{"compound": "SrAg2Ge2", "space_group": "I4/mmm", "system": "(100) top surface, current along [010], single crystal with fully diffuse surfaces", "method": "r2SCAN + a Boltzmann size-effect model", "remark": "not checked against measurements; its bulk resistivity comes from a calculation that missed its lab check", "resistivity of a 5 nm wide square wire at 295 K [μΩ-cm]": 54.5, "resistivity of a 10 nm wide square wire at 295 K [μΩ-cm]": 34.7, "resistivity of a 20 nm wide square wire at 295 K [μΩ-cm]": 24.7}
{"compound": "reaction Ti(N(CH3)2)4(g) + 2 SiH3N(CH3)2(g) → TiSi2(s) + 6 CH3NCH2(g) + 6 H2(g)", "method": "RPBE//rev-vdW-DF2", "remark": "this method missed its lab check, putting depositions too far uphill", "electronic contribution to the reaction energy [eV]": 6.36, "free energy change of the reaction at 200 °C, 1 bar of each gas [eV]": -0.43, "free energy change of the reaction at 300 °C, 1 bar of each gas [eV]": -1.60, "free energy change of the reaction at 400 °C, 1 bar of each gas [eV]": -2.79}
{"compound": "gaseous CdBr2", "method": "PBE0-D3(BJ)", "permanent electric dipole moment [D]": 0.00, "highest occupied molecular orbital eigenvalue, ε_HOMO [eV]": -8.36, "calculated E_LUMO − E_HOMO [eV]": 6.09, "ZPE [kJ/mol]": 3.9, "standard molar entropy at 298 K [J/(mol K)]": 302, "strongest infrared absorption peak, harmonic wavenumber [1/cm]": 320}
{"compound": "gas-phase PdOF fragmenting into PdF and atomic oxygen", "method": "CCSD(T)//ωB97X-D3(BJ)", "remark": "not checked against measurements", "BDE(0 K) [eV]": 2.89}
{"compound": "gaseous ScOCl", "system": "name: chlorooxoscandium", "method": "ωB97M-V//ωB97X-D3(BJ)", "remark": "not checked against measurements", "ionization energy without geometry relaxation [eV]": 10.25, "adiabatic ionization energy (AIE) [eV]": 9.61, "vertical electron affinity EA_v [eV]": 1.14, "adiabatic electron affinity (AEA) [eV]": 1.24, "vertical detachment energy of the anion [eV]": 1.32}
{"compound": "MoO2Cl2 adsorbed on Co(0001), with a full layer of H in fcc hollows", "system": "coverage 1.19 per nm², intact", "method": "r2SCAN+rVV10", "net Bader charge of the adsorbate [e]": -0.06, "ΔWF on adsorption [eV]": 0.27, "absolute Hirshfeld spin moment of the adsorbate [Bohr magnetons]": 0.00}
{"compound": "atomic F adsorbed on bare Cu2O(111)", "system": "coverage 0.81 per nm²", "method": "r2SCAN+rVV10", "remark": "not checked against measurements; the gap nearly closes, so it's sensitive to the cell and method; distant slab atoms move, so it may depend on the cell's size; the surface is metastable, as it has a lower form", "adsorption energy (negative if bound) [eV]": -4.07, "adsorption energy relative to ½ F₂ [eV]": -3.20}
{"compound": "a-In-Ga-Zn-O (In:Ga:Zn = 5:1:3) containing an H_i defect", "system": "simulation cell of 168 atoms, sample ID 2", "method": "HISS", "remark": "a learned potential made the glass; the activation energy is too high, to judge by measurements; the highest saddle's energy is only estimated", "long-range diffusion barrier relative to the most stable site, q = +1 [eV]": 1.72}
{"compound": "clean c-TaN(100) with a distorted structure", "system": "N atom (bonded to H and 2 Si, and to Ta of the surface) of intact adsorbed SiMe3(NHSiMe3), adsorbed at an areal density of 0.65/nm²", "method": "RPBE ΔSCF on r2SCAN+rVV10 geometries", "remark": "not checked against measurements; the thin slab distorts; the surface is metastable, as it has a lower form; the slab is probably too thin, so it may be 0.4 eV off; at best metastable, as a reacted form is lower; the hole is probably overscreened in this small cell", "core-level N 1s binding-energy shift (relative to N bonded to H and 2 Si in gaseous SiMe3(NHSiMe3), after adding the adsorbate-free surface's work function) [eV]": -0.14}
{"compound": "GeO2 on Ge(110)", "system": "O atom (bonded to 2 Ge at 1.74 Å with an angle of 143°; 5.6 Å into the amorphous GeO2 from the interface) in a stack", "method": "r2SCAN ΔSCF on HSE06 geometries", "remark": "atoms' shifts narrowly missed their lab check; one small model of the interface", "O 1s XPS peak shift towards higher binding energy from the average position inside the amorphous GeO₂ [eV]": 0.07}
{"compound": "dried amorphous SiO₂ surface exposing strained Si sites (free OH density 1.4 nm⁻²)", "system": "reaction Si2H6 → SiH2(SiH3)* + H* (opening one of the surface's Si-O bonds), 1.45 nm² periodic slab model", "method": "optB88-vdW//r2SCAN+rVV10", "remark": "r2SCAN+rVV10 missed its lab check on barriers; a lower, reacted state exists; one patch of a glass that a learned potential made; the slab has a lower form", "activation barrier relative to the adsorbed state [eV]": 0.45}
{"compound": "Li + Au system (two neutral atoms in free space)", "system": "collision: head-on, energy: CM frame, electronic state: lowest found", "method": "scalar-relativistic CCSD(T)", "remark": "not checked against measurements", "apsis of the collision at 1000 eV [angstrom]": 0.358, "apsis of the collision at 3000 eV [angstrom]": 0.2238}